A Zn dopant on an In site (ZnIn) in InCuAgMg [F-43m] (1 out of 8) was studied in r2SCAN meta-GGA (remark: doubtful), where its substitution energy equals -0.12 eV. AuBa2Se [Cmcm] was studied in HSE06 hybrid DFT, where its density of states within about 0.2 eV of the Fermi level equals 0.490 states/eV per atom. Within HSE06 hybrid DFT, a neutral vacant O site (Va_O) (next to 1 V) in VY6O12 [R-3] (supercell of 38 atoms) is found to have a net spin moment of the cell of 0.000 μB and a largest spin moment on one atom of 0.000 μB. Within PET-OMat-S (machine-learned potential), Tl2YNaCl6 [R-3] is found to have a volume of 30.8 Å³/atom. Within DFT (PBEsol), Ba2NiPtGe6 [Amm2] is found to have a volume of 20.4 Å³/atom. Within r2SCAN meta-GGA, NbTaNa2Se3Te [Cm] (remark: doubtful) is found to have a mean electron effective mass of 0.52 m_e. Within HSE06 hybrid DFT, the Sn5PbTe6 (010) surface [C2/m] (20.1 Å thick) is found to have a computed smallest direct gap of 0.425 eV. Within HSE06 hybrid DFT, Cd4Sn5GeO16 [P-1] is found to have a lattice constant a of 6.291 Å, a lattice constant b of 6.367 Å and a lattice constant c of 9.367 Å. Within r2SCAN+D3(BJ)-ATM, Ag substituting for Sr in SrAl4O7 [C2/c] (1 in 4) is found to have a substitution energy of 8.16 eV. A neutral vacant Zn site (VZn) (site 4 of 4) in Zn4Hg2STe5 [Cm] (36-atom supercell, referenced to the pure elements) was studied in HSE06 hybrid DFT (remark: doubtful: it includes the strain energy of another functional's geometry), where its formation energy equals 3.42 eV. Within HSEsol, the PdAsO4 (110) surface [I41md] (6.9 Å thick) is found to have a density of states within about 0.2 eV of the Fermi level of 0.323 states/eV per atom. Ta4CN3 [P-6m2] was studied in r2SCAN meta-GGA, where its density of states within about 0.4 eV of the Fermi level equals 0.349 states/eV per atom. The (110) surface of Ti2Ta2NbRu5 [P4/mmm] (8.6 Å film) was studied in r2SCAN meta-GGA, where its mean distance to the nearest neighbour equals 2.599 Å, its distance between the film's outermost nuclei equals 6.711 Å and its shortest distance between two atoms equals 2.505 Å. Within DFT (PBEsol), Sn3PdLa3Ge2 [P-62m] is found to have a density of states within about 0.2 eV of the Fermi level of 0.572 states/eV per atom. the Ni7Ti5 (10-10) surface [P-3m1] (4.1 Å thick) was studied in HISS, where its work function equals 4.12 eV. A W dopant on an In site (WIn) in chalcopyrite silver indium sulfide [I-42d] (1 out of 8) was studied in vdW-DF-cx, where its net spin moment of the cell equals 1.073 μB and its largest spin moment on one atom equals 0.671 μB. Within HSE06 hybrid DFT, a Ge dopant on a Si site (GeSi) (next to 1 Si, 5 Ti and 3 Zr) in Ti3Zr2Si4 [P21/c] (1 out of 16) is found to have a substitution energy of 0.27 eV. AlMn5Ta4 [P4/mmm] was studied in r2SCAN meta-GGA, where its lattice constant a equals 3.055 Å and its lattice constant c equals 14.86 Å. ZnAu3Ba4 [Pmm2] was studied in r2SCAN meta-GGA, where its lattice constant a equals 4.575 Å, its lattice constant b equals 4.883 Å and its lattice constant c equals 12.26 Å. Within DFT (PBEsol), a Hg dopant on a Zn site (HgZn) (site 4 of 4) in Zn2MgO3 [Pm] (1 out of 16) is found to have a substitution energy of 2.69 eV. Within r2SCAN+D3(BJ)+SOC, Ag4LaMg2Ca [R-3m] is found to have a density of states within about 0.4 eV of the Fermi level of 0.542 states/eV per atom. Within DFT (PBEsol), a Cd dopant on a Zn site (CdZn) in zinc nitride [Ia-3] (1 out of 24) is found to have a computed gap between filled and empty levels of 0.000 eV. Within DFT-LDA, a free-standing 2D crystal of Nb2ZrTe6 [C2/m] (2 monolayers) (remark: doubtful: the cells may differ in a second way, such as a distortion that only some of them made, so their differences needn't come from the stated change) is found to have a density of states within about 0.2 eV of the Fermi level of 0.697 states/eV per atom. Within DFT (PBEsol), the BiHgAs (11-20) surface [P3m1] (4.1 Å thick) is found to have a surface energy of 0.29 J/m2. BiYLa2Te2 [C2] was studied in DFT (PBEsol), where its volume equals 32.0 Å³/atom. Ni3Au2CuSn6 [P-31m] was studied in MACE-MPA-0 (machine-learned potential), where its formation energy equals -0.19 eV/atom. Within r2SCAN meta-GGA, Cu substituting for Ni (site 6 of 6) in Co5Pt3Ni6 [P3m1] (16.7% Cu) is found to have a density of states within about 0.4 eV of the Fermi level of 0.919 states/eV per atom, a spin polarisation near the Fermi level of -67.92 %, a net spin moment of the cell of 13.66 μB and a largest spin moment on one atom of 2.010 μB. Al2Zn2Gd [Fmmm] was studied in HSE06 hybrid DFT, where its density of states within about 0.4 eV of the Fermi level equals 0.228 states/eV per atom, its spin polarisation near the Fermi level equals -10.59 % and its largest spin moment on one atom equals 7.158 μB. Zn substituting for Mg in MgAl2O4 spinel [Fd-3m] (1 in 8) was studied in r2SCAN meta-GGA, where its substitution energy equals 2.49 eV. the BiAsSe (110) surface [Pnma] (7.0 Å thick) was studied in r2SCAN meta-GGA, where its electron affinity equals 4.31 eV. Within HSE06 hybrid DFT, Zn2Be2TeS3 [Cm] is found to have a computed band gap of 2.11 eV. the thallium hexafluorogermanate (110) surface [Fm-3m] (9.0 Å thick) was studied in HSE06 hybrid DFT, where its ionization energy equals 8.56 eV.